Calculated properties

Q: What does HSE06 give for the (100) face of Ru3RhAl4 intermetallic [I4/mmm, #139] (thickness t = 4.2 Å)?
A: The electron work function is 4.70 eV.

Task: estimate the r2SCAN+rVV10 result for Pb substituting for In (6-fold site) in a sheet of In3Se4 (1 in 12).
Answer: electron work function 5.15 eV

Task: estimate the LDA result for the (100) surface of Ra2PdO3 [Immm] (7.9 Å film).
Answer: electron work function 2.25 eV

Q: What does r2SCAN+SOC give for the (100) face of zirconium titanium telluride ZrTiTe3 [P2_1/m, #11] (thickness t = 13.5 Å)?
A: The electron work function is 4.98 eV.

Q: What does LDA give for the (110) face of Mg3Zn2Sn intermetallic [P4/mmm, #123] (thickness t = 9.4 Å)?
A: The electron work function is 3.89 eV.

Q: What does r2SCAN give for the (100) face of Zr6MoRh intermetallic [I4/mmm, #139] (thickness t = 7.0 Å)?
A: The electron work function is 3.95 eV.

Q: What does HSE12s+SOC give for a (100) surface slab of ZrMo4 intermetallic (thickness ≈ 7 Å, indexed as {210} in the underlying cubic cell, W substituted for the outermost Mo)?
A: The electron work function is 4.53 eV.

Q: What does PBEsol give for the (001) face of YNiIn2 intermetallic [Cmcm, #63] (thickness t = 7.3 Å)?
A: The electron work function is 4.00 eV.

Q: What does r2SCAN+SOC give for the (0001) face of niobium carbide Nb3C2 [R-3c, #167] (thickness t = 15.0 Å)?
A: The electron work function is 4.75 eV.

Task: estimate the HISS result for the (11-20) face of CNNb2Ta2 [P3m1, #156] (thickness t = 6.2 Å).
Answer: electron work function 3.27 eV

Task: estimate the optB88-vdW result for the (10-10) face of CaCuSn intermetallic [P-62m, #189] (thickness t = 12.7 Å).
Answer: electron work function 2.49 eV

Q: What does r2SCAN+rVV10 give for the (11-20) face of Pt2PdNi4 intermetallic [R3m, #160] (thickness t = 6.6 Å)?
A: The electron work function is 4.72 eV.

Q: What does PBEsol give for a (10-10) surface slab of MgPd3Cu2 intermetallic (thickness ≈ 7 Å, indexed as {211} in the underlying cubic cell, Ni substituted for the outermost Cu)?
A: The electron work function is 4.97 eV.

Q: What does LDA give for the (010) surface of BaMg5Pt2 [Immm] (4.1 Å film)?
A: The electron work function is 3.28 eV.

Q: What does HSE06 give for the (010) face of strontium indium aluminum silicide Sr3InAlSi2 [Imm2, #44] (thickness t = 9.5 Å)?
A: The electron work function is 3.15 eV.

Q: What does r2SCAN+SOC give for the (100) face of calcium iridium platinum silicide CaIrPtSi2 [P4/nmm, #129] (thickness t = 4.1 Å)?
A: The electron work function is 4.14 eV.

Task: estimate the LDA result for the (010) surface of Ca2N2S [C2/c] (5.8 Å film).
Answer: electron work function 3.14 eV

Q: What does HSE06 give for the (100) face of HfNb2Sn intermetallic [P2_1/m, #11] (thickness t = 8.5 Å)?
A: The electron work function is 3.82 eV.

Q: What does PBEsol give for the (11-20) face of titanium chromium aluminum nitride Ti4CrAlN2 [P-6m2, #187] (thickness t = 4.4 Å)?
A: The electron work function is 3.57 eV.

Q: What does r2SCAN give for the (11-20) surface of V3Cr4 [R3m] (4.0 Å film)?
A: The electron work function is 4.64 eV.

Q: What does rMS-RPBEl give for the (110) face of MoCu5 intermetallic [P4/mmm, #123] (thickness t = 9.0 Å)?
A: The electron work function is 4.21 eV.

Q: What does rev-vdW-DF2 give for the (001) face of Au3BiInSb [P2_1/m, #11] (thickness t = 8.8 Å)?
A: The electron work function is 4.58 eV.

Q: What does PBEsol give for the (11-20) face of zirconium gallium nitride Zr10Ga6N [P-31m, #162] (thickness t = 8.1 Å)?
A: The electron work function is 4.29 eV.

Task: estimate the HSE06 result for the (010) surface of La2Fe2Al2C [C2/m] (4.2 Å film).
Answer: electron work function 3.25 eV